Simulation summary

Q: What does LAK on r2SCAN geometries give for an In atom (neighbours O at 2.06, 2.06, 2.21, 2.23 and 2.23 Å; nearest metal Zn at 3.14 Å; 5.02 Å from the defect) at an O vacancy (charge +1; the missing O was bonded to 2 Ga and 1 Zn; nearest metals Ga at 1.6 Å, Ga at 1.8 Å, Zn at 2.0 Å, Zn at 3.1 Å and Ga at 3.7 Å) in reduced-density amorphous InGaZnO4 (ρ = 5.24 g cm⁻³) (remark: not checked against measurements; a learned potential made the glass; the isotropic part lacks core polarization; this form is never the stable one in HSE06)?
A: The ¹¹⁵In isotropic hyperfine coupling constant is 36.0 MHz, the ¹¹⁵In hyperfine coupling tensor principal component (smallest in magnitude) is 33.2 MHz, the ¹¹⁵In hyperfine coupling tensor principal component (intermediate in magnitude) is 33.6 MHz and the largest-magnitude principal value of the ¹¹⁵In hyperfine tensor is 41.1 MHz.